DFT results

crystal & space group & system & theory & result \\
\hline
Sc3C & R-3c & - & DFT (PBEsol) & density of electronic states g(E) within roughly 0.2 eV on either side of the Fermi level 1.374 states/eV per atom; Voigt–Reuss–Hill shear modulus 43.78 GPa; Young's modulus (Voigt–Reuss–Hill average) 112.0 GPa; elastic tensor component C11 146.3 GPa; elastic tensor component C12 55.06 GPa; elastic tensor component C13 44.98 GPa \\
HfCu4Au & F-43m & cell parameters taken from HfNi4Au & OFR2 & density of electronic states g(E) within roughly 0.2 eV on either side of the Fermi level 0.516 states/eV per atom \\
Ag2ZnVTe4 & I-4 & - & hybrid DFT (HSE06) & density of electronic states g(E) within roughly 0.2 eV on either side of the Fermi level 0.330 states/eV per atom; spin polarisation of the electronic states near the Fermi level 90.25 %; largest atomic spin magnetic moment 1.959 μ_B \\
TaNbCN & Imm2 & - & r2SCAN+rVV10 & density of electronic states g(E) within roughly 0.2 eV on either side of the Fermi level 0.579 states/eV per atom; mean Fermi velocity ⟨vF⟩ 3.151 10⁵ m/s \\